Calculated properties

r2SCAN+rVV10 predicts that a free-standing Hf₀.₅Zr₀.₅O₂ slab (parent phase: polar orthorhombic Pca21, orientation: (011), cation layers: 8) (polar axis c, Hf and Zr in alternate planes, with 1 × (O²⁻ added on the positive face and O²⁻ taken off on the negative face) per 37 Å² cell) (remark: the same calculation in HSE06 missed its lab check; it may have no barrier to the lower form; only metastable; the k-mesh can miss a band edge) has an IE from the bulk valence band edge (P⁺ face) of 7.23 eV and a bulk-referenced ionization potential of the negatively polarized surface of 5.77 eV. one-shot HSE06 on r2SCAN+rVV10 orbitals and geometries gives a freestanding polar orthorhombic (Pmn2_1) HfO₂ (100) slab with 8 cation layers (indexed with a = 3.4 Å, b = 5.1 Å, c = 3.8 Å, no adsorbates) (remark: this method missed its lab check; the k-mesh can miss a band edge) an ionization energy from the bulk VBM averaged over both surfaces of 6.50 eV. one-shot HSE06 on r2SCAN+rVV10 orbitals and geometries predicts that free-standing TiO₂ in the rutile structure (P42/mnm, (110) slab, thickness = 4 cation layers) (2 by 1 cell, each surface having taken up 2 NH₃ for every 38 Å²) (remark: this method missed its lab check; sensitive to the arrangement of H; the k-mesh can miss a band edge) has an ionization energy from the bulk VBM averaged over both surfaces of 5.19 eV. r2SCAN+rVV10 predicts that a free-standing ZrO₂ slab (parent phase: polar orthorhombic Pca21, orientation: (111), cation layers: 5) (c-axis polarization, 1 NH₃ added to each side of the slab, in-plane cell area 46 Å²) (remark: not checked against measurements; sensitive to the arrangement of H; the k-mesh can miss a band edge) has an ionization energy (IE) of the surface toward which the polarization points of 4.41 eV, an ionization potential of the negatively polarized surface of 5.82 eV, a χ (P⁺ surface) of 1.44 eV, a P− surface electron affinity of 2.85 eV and a theoretical bandgap (counting any surface states) of 2.96 eV.